Simulation summary

Mn$_{2}$Ti$_{4}$Y (space group I4/mmm) by r2SCAN → formation energy per atom 0.02 eV/atom
AuCdS$_{2}$ (space group C2/m) by r2SCAN → formation energy per atom -0.35 eV/atom
RbAgNO$_{3}$F (space group P$\bar{6}$m2) by r2SCAN → volume 16.5 Å3/atom
Ni9Ge (space group Cmmm) by r2SCAN → bulk modulus B 213 GPa